Calculated properties

Al2AgCo [P4/mmm, tetragonal] (+2% uniaxial strain along [001], other dimensions held) was studied in PBEsol, where its net moment equals 0.12 μB per atom.

Within LDA, Si5Ge3Sn2 [R3m, rhombohedral] (at 1 GPa) is found to have a density of states within about 0.2 eV of the Fermi level of 0.148 states/eV per atom.

NbHf2O6 [P-3m1, trigonal] (+3% biaxial strain in the (0001) plane) was studied in PBEsol, where its volume equals 10.6 Å³ per atom.

Within LDA, Cd8S7Se [P3m1, trigonal] (+4.5% uniaxial strain along [1-100]) is found to have an energy relative to the unstrained cell of 8.121 meV/atom and a uniaxial stress, positive in tension of 2.452 GPa.

Within r2SCAN, PbCdSe2 [P3m1] (at 2 GPa) is found to have a lattice constant a of 4.272 Å, a lattice constant c of 8.122 Å, a density of 6.177 g/cm³, a mean distance to the nearest neighbour of 2.690 Å and a mean distance from the Cd site to its 4 nearest neighbours of 2.630 Å.

Within RPBE, a 2D form of GeSb2Te4 is found to have a calculated smallest direct gap of 0.956 eV.

AlGa5In2P8 [P3m1, trigonal] was studied in HSE06@PBE, where its calculated smallest direct gap equals 1.488 eV.

Within rigid-ion Morse (force field), TiSnBa2O6 [Fm-3m, cubic] (-2% biaxial strain in the (001) plane) (remark: without LO-TO splitting) is found to have a top optical phonon of 833 cm⁻¹.

Within SevenNet-l3i5 (machine-learned potential), In3Sb2As [P3m1, trigonal] is found to have a bulk modulus of 40 GPa.

Within LDA, Sn2GeSi [Pmm2, orthorhombic] (+1% biaxial strain in the (001) plane) is found to have a longest distance from Si to its first shell of neighbours of 2.588 Å and a strain normal to the (001) plane of -0.924 %.

Within PBEsol+U, CuAlSn2P4 [I-4] (remark: doubtful) is found to have a mean electron mass of 0.09 electron masses.

A sheet of In3Al2GaSe4Te2 (+3% uniaxial strain along a shortest lattice vector) was studied in PBE0@PBE, where its calculated band gap equals 2.89 eV.